formula; symmetry; method; mean distance from the I site to its first shell of neighbours [Å]
monoclinic C₈H₂I₄O₄; C2/m, #12; rVV10; 2.117